* amorphous HfO2 with 6.7 F per nm², C atom (bonded to 3 H and In, and to Hf of the surface) of intact adsorbed InMe3, coverage 0.84 per nm²: PBEsol ΔSCF on r2SCAN+rVV10 geometries (remark: its lab check passed, but had no case like this; one small patch, and a learned potential made the glass; the surface is metastable, as it has a lower form) core-level C 1s binding energy (from the vacuum level of the adsorbate-free surface, calibrated to one measured line) 289.27 eV